DFT results

Task: estimate the DFT-PBEsol result for the (100) surface of DyCu2Si2 (I4/mmm) (7.8 Å film).
Answer: surface energy 1.8 J/m2

Q: What does vdW-DF-C09 give for NaBa$_2$Sr$_2$Ta$_3$O$_{12}$ (Fmmm) (remark: doubtful: it includes the strain energy of another functional's geometry)?
A: The formation energy is -3.2 eV/atom.

Task: estimate the PET-OMat-S (machine-learned potential) result for Cd$_5$ZnS$_4$TeSe (Pm).
Answer: shear modulus (Hill average) 17.60 GPa, Young's modulus (Hill average) 47.20 GPa, highest zone-centre vibration of the computed cell 273.5 cm⁻¹, energy of mixing from Cd5ZnS4Se2 and Cd5ZnS4Te2 in the Pmm2 structure 0.965 meV/atom, Poisson's ratio (Hill average) 0.341 and longitudinal speed of sound in a polycrystal 3.858 km/s

Task: estimate the PET-OMat-S (machine-learned potential) result for Ge$_{14}$Sb$_2$Se$_{19}$ (R3) (large pair separation) (remark: doubtful: it includes the strain energy of another functional's geometry).
Answer: interaction energy of the pair (negative for attraction) -0.180 eV

Task: estimate the DFT-HSE06 result for Mg2C3 (Pnnm).
Answer: calculated band gap 2.4 eV

Q: What does B1WC give for Zr incorporated on the Ag sublattice in chalcopyrite silver aluminum diselenide (1 out of 10) (remark: doubtful: the moment doesn't fit the electron count, so bands are partly filled on this k-mesh)?
A: The calculated widest gap near the Fermi level is 1.718 eV, the calculated gap between filled and empty levels is 0.000 eV, the net spin moment of the cell is 2.75 μB and the largest spin moment on one atom is 1.292 μB.
Experimentally, undoped AgAlSe2 (chalcopyrite, I-42d) has a band gap of 2.55 eV.

Task: estimate the PET-MAD-S 1.6 (machine-learned potential) result for Ca4Au5In (P4/mmm).
Answer: lowest optical phonon at the zone centre (negative if imaginary) 24.37 cm⁻¹

Q: What does DFT (LDA) give for Hf incorporated on the Ta sublattice in tantalum cobalt silicide (TaCoSi) (Pnma) (1 out of 8) (remark: doubtful: it includes the strain energy of another functional's geometry)?
A: The substitution energy is -0.4 eV.